| crystal | space group | case | method | result |
|---|---|---|---|---|
| tetragonal AgCuPS4 | I-4 | point defect As_P, 1 in 5 | HSE06 | average DOS within approximately ±0.4 eV of the Fermi level 0.484 states/eV per atom |
| tetragonal La2Ir3NiP4 | P-4m2 | - | vdW-DF-C09 | average DOS within approximately ±0.4 eV of the Fermi level 0.554 states/eV per atom |
| Ba2Nb5O9 | P4/mmm | Hf substituting for Nb (4-fold site), 10% Hf | HSE06 | average DOS within approximately ±0.4 eV of the Fermi level 0.136 states/eV per atom |
| Y2Pd6B | Fm-3m | - | PBEsol | average DOS within approximately ±0.4 eV of the Fermi level 0.415 states/eV per atom |
| VMoIr6 | P-6m2 | - | v2-sregTM | average DOS within approximately ±0.4 eV of the Fermi level 0.543 states/eV per atom |
| monoclinic La3Au8In3 | C2/m | - | r2SCAN+SOC | average DOS within approximately ±0.4 eV of the Fermi level 0.499 states/eV per atom |
| cubic VCr4Al | F-43m | - | PBEsol | average DOS within approximately ±0.4 eV of the Fermi level 0.603 states/eV per atom |
| orthorhombic Cu8GaGe2 | Immm | - | OFR2 | average DOS within approximately ±0.4 eV of the Fermi level 0.278 states/eV per atom |
| hexagonal CuAuO2 | P63/mmc | - | PBEsol | average DOS within approximately ±0.4 eV of the Fermi level 0.723 states/eV per atom; DOS spin polarization near EF 2.59 %; largest single-site spin moment (m_max) 0.466 Bohr magnetons |
| D022 VAl3 | - | point defect Ga_V, 1 in 9 | LDA | average DOS within approximately ±0.4 eV of the Fermi level 0.440 states/eV per atom |
| D022 TaAl3 | I4/mmm | point defect Ti_Al (site 1 of 2), 1 in 27 | SCAN | average DOS within approximately ±0.4 eV of the Fermi level 0.226 states/eV per atom |
| thiospinel NiRh2S4 | - | - | optB88-vdW | average DOS within approximately ±0.4 eV of the Fermi level 0.653 states/eV per atom |